orthorhombic CdSr2AsP (Cmc21) by r2SCAN+rVV10 → electron DOS mass mde 0.17 m0, CB effective density of states at 300 K 1.8e+18 per cm³, gap to the next-higher conduction band 0.71 eV, effective hole mass 0.49 m0, effective hole mass for density of states calculations 0.63 m0, NV (300 K) 1.2e+19 per cm³
rhombohedral HfY3Tl3S8 (R-3m) by r2SCAN+rVV10 → electron DOS mass mde 0.85 m0, CB effective density of states at 300 K 2e+19 per cm³, gap to the next-higher conduction band 0.39 eV, effective hole mass 0.41 m0, effective hole mass for density of states calculations 0.50 m0, NV (300 K) 8.9e+18 per cm³
C6H3O2NCl2 (P-1) by r2SCAN+rVV10 → electron DOS mass mde 7.0 m0, CB effective density of states at 300 K 4.6e+20 per cm³, gap to the next-higher conduction band 0.11 eV, effective hole mass 6.1 m0, effective hole mass for density of states calculations 7.2 m0, NV (300 K) 4.8e+20 per cm³
monoclinic FrCl5 (C2/m) by r2SCAN+rVV10 → electron DOS mass mde 3.0 m0, CB effective density of states at 300 K 1.3e+20 per cm³, gap to the next-higher conduction band 0.48 eV, effective hole mass 2.6 m0, effective hole mass for density of states calculations 5.3 m0, NV (300 K) 3e+20 per cm³
rhombohedral Sr2RbIO6 (R-3) by r²SCAN → electron DOS mass mde 0.57 m0, CB effective density of states at 300 K 1.1e+19 per cm³, gap to the next-higher conduction band 1.91 eV, effective hole mass 4.3 m0, effective hole mass for density of states calculations 8.2 m0, NV (300 K) 5.9e+20 per cm³
monoclinic PdCaGeO5 (C2/c) by r²SCAN → electron DOS mass mde 1.2 m0, CB effective density of states at 300 K 3.2e+19 per cm³, gap to the next-higher conduction band 0.35 eV, effective hole mass 2.2 m0, effective hole mass for density of states calculations 6.1 m0, NV (300 K) 3.8e+20 per cm³
monoclinic C12H8CuI2N2O4 (P21/c) by r2SCAN+rVV10 → electron DOS mass mde 12 m0, CB effective density of states at 300 K 1.1e+21 per cm³, energy distance to the next-lowest conduction band with the same spin orientation 0.28 eV, effective hole mass 26 m0, effective hole mass for density of states calculations 9.6 m0, NV (300 K) 7.5e+20 per cm³
Dy3WO6(BO3) (P63) by r²SCAN → electron DOS mass mde 2.7 m0, CB effective density of states at 300 K 1.1e+20 per cm³, gap to the next-higher conduction band 0.22 eV, effective hole mass 3.3 m0, effective hole mass for density of states calculations 6.1 m0, NV (300 K) 3.8e+20 per cm³
monoclinic C10H22N2O4Zn (C2/c) by r2SCAN+rVV10 → electron DOS mass mde 16 m0, CB effective density of states at 300 K 1.5e+21 per cm³, gap to the next-higher conduction band 0.00 eV, effective hole mass 17 m0, effective hole mass for density of states calculations 17 m0, NV (300 K) 1.8e+21 per cm³
rhombohedral MnSrRb2I6 (R-3) by r2SCAN+U+rVV10 → electron DOS mass mde 3.9 m0, CB effective density of states at 300 K 1.9e+20 per cm³, energy distance to the next-lowest conduction band with the same spin orientation 0.01 eV, effective hole mass 3.8 m0, effective hole mass for density of states calculations 7.5 m0, NV (300 K) 5.2e+20 per cm³
monoclinic Pa2GaMnO8 (C2/m) by r²SCAN → electron DOS mass mde 3.3 m0, CB effective density of states at 300 K 1.5e+20 per cm³, energy distance to the next-lowest conduction band with the same spin orientation 0.82 eV, effective hole mass 3.3 m0, effective hole mass for density of states calculations 9.8 m0, NV (300 K) 7.7e+20 per cm³
monoclinic Bi2LaRb3S6 (C2/m) by r2SCAN+rVV10 → electron DOS mass mde 1.2 m0, CB effective density of states at 300 K 3.2e+19 per cm³, gap to the next-higher conduction band 0.79 eV, effective hole mass 1.9 m0, effective hole mass for density of states calculations 4.1 m0, NV (300 K) 2.1e+20 per cm³
rhombohedral Y2SiAt2 (R-3m) by r2SCAN+rVV10 → electron DOS mass mde 1.7 m0, CB effective density of states at 300 K 5.4e+19 per cm³, gap to the next-higher conduction band 2.49 eV, effective hole mass 0.73 m0, effective hole mass for density of states calculations 1.5 m0, NV (300 K) 4.6e+19 per cm³
K2Li2SrF7 (C2/m) by r²SCAN → electron DOS mass mde 10 m0, CB effective density of states at 300 K 8.2e+20 per cm³, effective hole mass 7.8 m0, effective hole mass for density of states calculations 13 m0, NV (300 K) 1.1e+21 per cm³, separation of the two highest valence bands in the VBM spin channel 0.00 eV
monoclinic ThMgRb2Te4 (P2/m) by r2SCAN+rVV10 → electron DOS mass mde 1.2 m0, CB effective density of states at 300 K 3.2e+19 per cm³, gap to the next-higher conduction band 0.88 eV, effective hole mass 0.96 m0, effective hole mass for density of states calculations 1.8 m0, NV (300 K) 6.2e+19 per cm³
monoclinic Ti2MgCaO6 (C2/c) by r²SCAN → electron DOS mass mde 19 m0, CB effective density of states at 300 K 2e+21 per cm³, gap to the next-higher conduction band 0.00 eV, effective hole mass 4.2 m0, effective hole mass for density of states calculations 6.8 m0, NV (300 K) 4.5e+20 per cm³
monoclinic TiCoI6 (C2/m) by r2SCAN+U+rVV10 → electron DOS mass mde 11 m0, CB effective density of states at 300 K 8.9e+20 per cm³, energy distance to the next-lowest conduction band with the same spin orientation 0.00 eV, effective hole mass 1.2 m0, effective hole mass for density of states calculations 1.8 m0, NV (300 K) 6.1e+19 per cm³
monoclinic FeKP2O7 (P21/c) by r2SCAN+U → electron DOS mass mde 24 m0, CB effective density of states at 300 K 2.9e+21 per cm³, energy distance to the next-lowest conduction band with the same spin orientation 0.00 eV, effective hole mass 4.9 m0, effective hole mass for density of states calculations 4.4 m0, NV (300 K) 2.3e+20 per cm³
tetragonal SnCdCs2O4 (I-4) by r²SCAN → electron DOS mass mde 0.37 m0, CB effective density of states at 300 K 5.7e+18 per cm³, gap to the next-higher conduction band 3.10 eV, effective hole mass 4.4 m0, effective hole mass for density of states calculations 5.5 m0, NV (300 K) 3.3e+20 per cm³
monoclinic GaBa2LiS4 (P21/m) by r2SCAN+rVV10 → electron DOS mass mde 0.51 m0, CB effective density of states at 300 K 9e+18 per cm³, gap to the next-higher conduction band 0.60 eV, effective hole mass 0.82 m0, effective hole mass for density of states calculations 1.5 m0, NV (300 K) 4.8e+19 per cm³
monoclinic Ca5P8 (C2/m) by r²SCAN → electron DOS mass mde 1.3 m0, CB effective density of states at 300 K 3.5e+19 per cm³, gap to the next-higher conduction band 0.38 eV, effective hole mass 0.76 m0, effective hole mass for density of states calculations 1.4 m0, NV (300 K) 4.3e+19 per cm³
monoclinic Ag5LiF8 (C2) by r²SCAN → electron DOS mass mde 12 m0, CB effective density of states at 300 K 1e+21 per cm³, energy distance to the next-lowest conduction band with the same spin orientation 1.93 eV, effective hole mass 6.1 m0, effective hole mass for density of states calculations 6.9 m0, NV (300 K) 4.5e+20 per cm³
trigonal SnK2As2O6 (P-3m1) by r²SCAN → electron DOS mass mde 1.4 m0, CB effective density of states at 300 K 4e+19 per cm³, gap to the next-higher conduction band 1.72 eV, effective hole mass 4.1 m0, effective hole mass for density of states calculations 11 m0, NV (300 K) 9.5e+20 per cm³
KYGeSe4 (P21) by r2SCAN+rVV10 → electron DOS mass mde 3.0 m0, CB effective density of states at 300 K 1.3e+20 per cm³, gap to the next-higher conduction band 0.23 eV, effective hole mass 0.80 m0, effective hole mass for density of states calculations 1.6 m0, NV (300 K) 5.3e+19 per cm³